Simulation summary

r2SCAN meta-GGA predicts that Cu3Ag3P2S8 [P1] has a formation energy of -0.33 eV per atom. PBEsol+D3(BJ) gives AlKSeTe [P222_1] (remark: doubtful: it includes the strain energy of another functional's geometry) a formation energy of -0.84 eV per atom.